DFT results

According to r2SCAN+rVV10, the etch step (*Ge)2(*GeH)GeH + HBr(g) → (*Ge)2(*GeH)GeBr + H2(g) (HBr replacing H) on (2×1)-reconstructed Ge(100) surface with each dimer atom capped by a single H (A_cell = 1.28 nm²) has an outward dipole moment of the cell at the TS relative to the unreacted surface of -0.49 e Å, a net charge on the reacting Ge atom at the transition state from Hirshfeld population analysis of 0.16 e, a net charge on the reacting Br atom at the transition state from Hirshfeld population analysis of -0.28 e and a change in outward dipole moment per cell after the reaction step and removal of any gaseous product, relative to the surface before the step of -0.21 e Å.
At the r2SCAN+rVV10 level, the reaction InCl(g) → InCl* (adsorption of a growth species) on clean GaP(001)-2×4 with mixed dimers (A_cell = 2.36 nm²) shows a change in the cell's outward dipole (with the molecule adsorbed, from the slab before adsorption) of -0.09 e Å.
At the r2SCAN+rVV10 level, the etch step (*Si)2(*SiF)SiF + HF(g) → (*Si)(*SiF)SiF2 + *SiH (HF breaking the Si-Si back bond; doped with P; P in place of a subsurface Si, two bonds from the site) on Si(100)-(2×1), with one F on each dimer atom (1.18 nm² cell) (remark: a state is metallic, and so sensitive to the k-mesh; for very heavy doping, and the dopant's effect is uncertain by about 0.1 eV) shows a change in surface-normal dipole per cell with products adsorbed vs. the pre-reaction surface (outward positive) of 0.00 e Å.
According to r2SCAN+rVV10, the etch step (*N)2(*NH)Si(OH) + H2O(g) → (*N)2Si(OH)2···*NH2 (H2O adding across the Si-N back bond (to *NH), with a neighbouring group of the surface as the proton's relay) on β-Si3N4(0001) with 6.0 NH2 and 6.0 NH per nm² (1.50 nm² cell) has a change in surface-normal dipole per cell with products adsorbed vs. the pre-reaction surface (outward positive) of 0.05 e Å.
According to r2SCAN+rVV10, the etch step ClF3(g) → ClF2 (near the surface, with no covalent bond to it) + F (on 1 B), where the ClF2 is held as an anion (ClF3 breaking its Cl-F bond) on monolayer h-BN (1.35 nm² cell) has a change in surface-normal dipole per cell with products adsorbed vs. the pre-reaction surface (outward positive) of -0.90 e Å.
At the r2SCAN+rVV10 level, the etch step H(g) → H (on the site's neighbour Si), with the surface's Ge-Si parted (the first reaction of H• near the Si-Si back bond of (*GeF)(*Si)2SiF) on (2×1) Si0.5Ge0.5(100) with one fluorine atom chemisorbed on each atom of the surface dimers (at a site with one Si that starts bonded to Si at 2.35, Ge at 2.40, Ge at 2.40 and Ge at 2.40 Å, 1.22 nm² cell) (remark: one random arrangement of the alloy) shows a change in surface-normal dipole per cell with products adsorbed vs. the pre-reaction surface (outward positive) of -0.05 e Å.
According to r2SCAN+rVV10, the etch step (*O)3ZrF + HF(g) + H2O(g) → (*O)2ZrF2···*OH + H2O(g) (HF adding across the Zr-O back bond, with H2O as the proton's relay; Zr in place of the reacting Si atom) on hydroxylated (101) face of α-cristobalite (SiO2) bearing 4.9 Q³ silanols per nm² (A_cell = 1.63 nm²) has a change in outward dipole moment per cell after the reaction step and removal of any gaseous product, relative to the surface before the step of -0.24 e Å.
According to r2SCAN+rVV10, a neutral As atom on Si's site in H-covered 4H-SiC(000-1) (0.98 nm² cell) (remark: a state is metallic, and so sensitive to the k-mesh) has a change in the cell's outward dipole (with As in the fourth atomic layer, from the slab with As in the sixth atomic layer) of 0.17 e Å.
At the r2SCAN+rVV10 level, a neutral Sn atom on Si's site in H-terminated Si(001)-(2×1) (A_cell = 2.36 nm²) shows a change in the cell's outward dipole (with Sn in the sixth atomic layer, from the slab with Sn in the ninth atomic layer) of 0.00 e Å.
According to r2SCAN+rVV10, the etch step (*NH)(*O)SiF2 + H2O(g) → (*NH)SiF2(OH) + *OH (H2O breaking the Si-O back bond; once the site has reacted with 1 HF) on Si2N2O (amorphous, surface groups per nm²: 1.7 NH2, 3.4 OH, 3.4 NH) (at the Si that starts bonded to F at 1.58, F at 1.60, O at 1.62 and N at 1.68 Å, whose 1.62 Å bond breaks, 1.18 nm² cell) (remark: its edge-sharing tetrahedra may be unusually reactive; one patch of a glass that a learned potential made; one site of one small amorphous model; the surface is metastable, as it has a lower form) has a change in surface-normal dipole per cell with products adsorbed vs. the pre-reaction surface (outward positive) of -0.18 e Å.
According to r2SCAN+rVV10, a neutral In atom on Al's site in H-covered AlN(0001) (H on three top atoms in four, 1.00 nm² cell) (remark: includes a rearrangement of the surface) has a change in the cell's outward dipole (with In in the top atomic layer (a covered site), from the slab with In in the fifth atomic layer) of 0.16 e Å, a change in the cell's outward dipole (with In in the top atomic layer (a threefold site), from the slab with In in the fifth atomic layer) of 0.18 e Å and a change in the cell's outward dipole (with In in the third atomic layer, from the slab with In in the fifth atomic layer) of 0.13 e Å.
At the r2SCAN+rVV10 level, the etch step *Al + *OH + HCl(g) → *Al-Cl + H2O(g) (HCl turning OH into H2O) on AlN(10-10), with one OH on each top Al and one H on each top N (0.93 nm² cell) (remark: the surface is metastable, as it has a lower form) shows a change in outward dipole moment per cell after the reaction step and removal of any gaseous product, relative to the surface before the step of -0.17 e Å.
According to r2SCAN+rVV10, the etch step Cl2(g) → Cl (on 1 Mg) + Cl (on 1 O) (Cl2 breaking its Cl-Cl bond) on bare MgO(100) (1.41 nm² cell) has a change in surface-normal dipole per cell with products adsorbed vs. the pre-reaction surface (outward positive) of -0.93 e Å.